Task: estimate the DFT (PBEsol) result for Li3TaO4 (space group C2/m).
Answer: enthalpy of formation -2.55 eV per atom

Task: estimate the DFT (PBEsol) result for orthorhombic Cs4NiPdSbP3 (space group Amm2) (temperature: 300).
Answer: κL along the c axis at room temperature from the phonon BTE with PBEsol 0.17 W/m·K

Task: estimate the HSE06, with r²SCAN's spin-orbit correction result for rhombohedral HfTaN3 (space group R-3) (wavelength: 355, thickness: 2000, diameter: 80, bias: 5, gap: HSE06, bands: semilocal).
Answer: calculated photodiode Eg 2.82 eV

Q: What does r2SCAN meta-GGA give for cubic perovskite BZO?
A: The ρ_calc is 6.17 g/cm3, the decomposition energy (negative if stable) is -52 meV/atom and the cohesive energy is 6.83 eV per atom.
In the lab, it shows a density of 6.26 g/cm³ (cubic, theoretical density).

Q: What does r2SCAN meta-GGA give for the (21-31) surface of hexagonal divanadium nitride?
A: The electron work function is 3.80 eV.

Q: What does r2SCAN meta-GGA give for the (502) surface of cubic CaPtSi (space group P213)?
A: The electron work function is 3.79 eV.

Task: estimate the r2SCAN meta-GGA result for orthorhombic NaPd3Hg5 (space group Amm2).
Answer: net spin moment 0.00 μB per atom

Q: What does r2SCAN meta-GGA give for MnCuSn4 (space group P4/mcc)?
A: The net spin moment is 0.00 μB per atom.

Q: What does r²SCAN with spin-orbit coupling give for Ir4Sb9As3 (space group R3)?
A: The r²SCAN spin-splitting energy ΔE at the VBM is 0.000 meV, the linear-in-k spin-splitting parameter of the valence band edge from r²SCAN is 0.40 eV Å, the Rashba contribution to the spin texture at the valence band edge (r2SCAN) is 71 %, the uniaxial share of the spin texture around the valence band maximum, calculated with r2SCAN is 38 % and the overall uniaxial spin fraction at the valence band maximum in r²SCAN is 37 %.

Q: What does HSEsol give for NaCuSnGeTe3 (space group P63mc)?
A: The calculated direct band gap is 1.34 eV, the calculated fundamental gap including spin–orbit effects is 1.10 eV, the ρ_calc is 5.81 g/cm3 and the decomposition energy (negative if stable) is 53 meV/atom.

Q: What does r2SCAN meta-GGA give for BaLaC4 (space group C2/m)?
A: The enthalpy of formation is -0.18 eV per atom.

Task: estimate the r2SCAN meta-GGA result for TlCu3S2 (space group P21/c).
Answer: ρ_calc 7.04 g/cm3, decomposition energy (negative if stable) 9 meV/atom and cohesive energy 3.57 eV per atom

Task: estimate the r2SCAN meta-GGA result for the (103) surface of tetragonal Ag2ZnIn7 (space group I4/mmm).
Answer: surface formation energy 0.44 J/m^2

Task: estimate the r²SCAN+rVV10 result for La2O2Te3I2 (space group P-3m1).
Answer: bulk modulus K 29 GPa

Q: What does r2SCAN meta-GGA give for CuAl5S8 thiospinel?
A: The net spin moment is 0.00 μB per atom.

Task: estimate the r²SCAN+U result for CuPd3O4 (space group Cmmm).
Answer: net spin moment 0.00 μB per atom

Q: What does r2SCAN meta-GGA give for monoclinic FeRuSi3 (space group P21/c)?
A: The V/N is 12.7 Å3/atom.

Q: What does r2SCAN meta-GGA give for hexagonal Cu6AlSi (space group P-6m2)?
A: The ρ_calc is 7.65 g/cm3, the decomposition energy (negative if stable) is 25 meV/atom, the cohesive energy is 4.07 eV per atom and the DOS at EF is 0.30 per eV per atom.

Q: What does r2SCAN meta-GGA give for the (010) surface of LaScP2O2N4 (space group C2/c)?
A: The ionization energy is 4.86 eV.

Q: What does HSE06 hybrid DFT give for orthorhombic Ti2Ta2O9 (space group Cmmm)?
A: The net spin moment is 0.00 μB per atom.

Task: estimate the r2SCAN meta-GGA result for the (131) surface of Mo3C2 (space group C2/m).
Answer: electron work function 4.24 eV

Task: estimate the r²SCAN+rVV10 result for the (211) surface of orthorhombic MgSnAsP (space group I212121).
Answer: surface formation energy 0.90 J/m^2

Task: estimate the r2SCAN meta-GGA result for AlAsO3 (space group R-3).
Answer: shear modulus μ 31 GPa and Young's modulus E 74 GPa

Q: What does r²SCAN+rVV10 give for the (010) surface of triclinic (C2H6)(CH4)(HCl)2(PBrF2) (space group P1)?
A: The surface formation energy is 0.07 J/m^2.

Q: What does G0W0 from r²SCAN (with r²SCAN's spin-orbit coupling added) give for cubic Li4In3AlGe4 (space group P-43m)?
A: The calculated lowest direct G₀W₀ quasiparticle gap including SOC is 0.64 eV and the calculated minimum direct gap minus fundamental gap from G0W0 with spin-orbit coupling is 0.02 eV.

Task: estimate the r2SCAN meta-GGA result for HfTi5N4 (space group C2/m).
Answer: net spin moment 0.00 μB per atom

Task: estimate the r2SCAN meta-GGA result for rhombohedral LiSc2Ni2CuSn2 (space group R3m).
Answer: shear modulus μ 55 GPa and Young's modulus E 142 GPa

Task: estimate the r2SCAN meta-GGA result for the (103) surface of tetragonal BePt4S5 (space group P-4m2) (remark: may be polar).
Answer: surface formation energy 1.06 J/m^2

Task: estimate the r2SCAN meta-GGA result for rhombohedral As2Te2S (space group R-3m).
Answer: r2SCAN electronic dielectric constant 36.79

Task: estimate the r2SCAN meta-GGA result for tetragonal Gd2Y2O4TeCl2 (space group I4/mmm).
Answer: enthalpy of formation -3.31 eV per atom

Task: estimate the an independent-particle absorption spectrum (r²SCAN+rVV10, shifted to HSE06's gap) result for orthorhombic Sr4Sn2Se9 (space group Pbam).
Answer: calculated energy of the absorption threshold above the fundamental gap 0.29 eV, birefringence at a wavelength of 589 nm 0.636 and real refractive index (589 nm) 3.16

Q: What does HSE06 hybrid DFT give for MgGeSe3 (space group Pm)?
A: The calculated direct band gap is 1.60 eV and the calculated fundamental gap including spin–orbit effects is 1.54 eV.